Computed values

[GAM] NaCdP (P63/mmc): volume per atom = 24 Å³ per atom
[WC] F₆GaLu (R3̄): volume per atom = 14 Å³ per atom
[GGA-PBEsol] stannite-type copper manganese tin sulfide, (110) plane strained biaxially by +1%: volume per atom = 20 Å³ per atom
[DFT-LDA] CaH₄KRb (I4mm): volume per atom = 18 Å³ per atom